At the HSE06 on r2SCAN geometries level, an O atom (neighbours Ga at 1.83 Å (which has 4 O), Zn at 1.88 Å (3 O), Zn at 1.90 Å (3 O); 3.32 Å from the defect) at an O vacancy holding one H (charge +1; as H on metal; the missing O was bonded to 1 In and 2 Zn; nearest metals Zn at 1.8 Å, In at 2.2 Å, Zn at 2.9 Å, Ga at 3.1 Å and Ga at 3.2 Å) in underdense amorphous InGaZnO4 of density 5.24 g/cm³ (remark: such values missed their lab check; a learned potential made the glass) shows a ¹⁷O quadrupole coupling constant (C_Q) of 5.72 MHz and an asymmetry parameter of the nuclear quadrupole interaction of 0.14.